* TiNi5 (space group Cmmm), -3% uniaxial strain along [001]: r2SCAN+rVV10 volume 11 Å³/atom